- gas-phase protolytic ligand exchange between Rh(CH2CHCH2)3 and CH3CH(CH3)OH forming Rh(CH3CH(CH3)O)(CH2CHCH2)2 and CH3CHCH2: ωB97M-V//ωB97X-D3(BJ) (remark: this method missed its lab check on transition metals' reaction enthalpies) ΔH of reaction at 298 K 59.6 kJ mol⁻¹, Δ_rG(100 °C, 1 bar) 56.8 kJ mol⁻¹, Δ_rG(200 °C, 1 bar) 56.9 kJ mol⁻¹, Δ_rG(300 °C, 1 bar) 57.2 kJ mol⁻¹, Δ_rG(400 °C, 1 bar) 57.6 kJ mol⁻¹
- the gas-phase reaction Si(CH3)3(OCH(CH2N(CH3)2)(CH3)) → CH3CHCHN(CH3)CH3 + Si(CH3)3(OH): r2SCAN-D4//PBE0-D3(BJ) (remark: not checked against measurements) molar reaction enthalpy at 298 K 32.7 kJ mol⁻¹